First-principles data

crystal; symmetry; method; result
Sr5Co3F19; Cc; r2SCAN+U; "average atomic basin volume of strontium from Bader analysis 16.5 Å^3; average atomic basin volume of cobalt from Bader analysis 7.3 Å^3; average atomic basin volume of fluorine from Bader analysis 13.8 Å^3"
Mg3CoPd12; #123; DFT (r2SCAN); "average atomic basin volume of magnesium from Bader analysis 5.3 Å^3; average atomic basin volume of cobalt from Bader analysis 11.1 Å^3; average atomic basin volume of palladium from Bader analysis 17.7 Å^3"
CeAuSiH; P-3m1; DFT (r2SCAN); "average atomic basin volume of cerium from Bader analysis 20.1 Å^3; average atomic basin volume of gold from Bader analysis 25.8 Å^3; average atomic basin volume of silicon from Bader analysis 15.1 Å^3; average atomic basin volume of hydrogen from Bader analysis 6.8 Å^3"
Rb3AcNp2Te6; C2/m; r2SCAN+rVV10; "average atomic basin volume of rubidium from Bader analysis 30.2 Å^3; average atomic basin volume of actinium from Bader analysis 27.6 Å^3; average atomic basin volume of neptunium from Bader analysis 24.5 Å^3; average atomic basin volume of tellurium from Bader analysis 52.6 Å^3"
NiPd3Zn; #15; DFT (r2SCAN); "average atomic basin volume of nickel from Bader analysis 11.2 Å^3; average atomic basin volume of palladium from Bader analysis 15.7 Å^3; average atomic basin volume of zinc from Bader analysis 10.9 Å^3"
Na4Ce3PuS8; R-3m; DFT (r2SCAN); "average atomic basin volume of sodium from Bader analysis 9.7 Å^3; average atomic basin volume of cerium from Bader analysis 20.3 Å^3; average atomic basin volume of plutonium from Bader analysis 20.8 Å^3; average atomic basin volume of sulfur from Bader analysis 34.2 Å^3"
Np(HPO3)2; P-3m1; r2SCAN+rVV10; "average atomic basin volume of neptunium from Bader analysis 16.8 Å^3; average atomic basin volume of hydrogen from Bader analysis 9.9 Å^3; average atomic basin volume of phosphorus from Bader analysis 3.6 Å^3; average atomic basin volume of oxygen from Bader analysis 17.4 Å^3"
NiPd8Cu2; C2/m; DFT (r2SCAN); "average atomic basin volume of nickel from Bader analysis 11.1 Å^3; average atomic basin volume of palladium from Bader analysis 15.2 Å^3; average atomic basin volume of copper from Bader analysis 11.2 Å^3"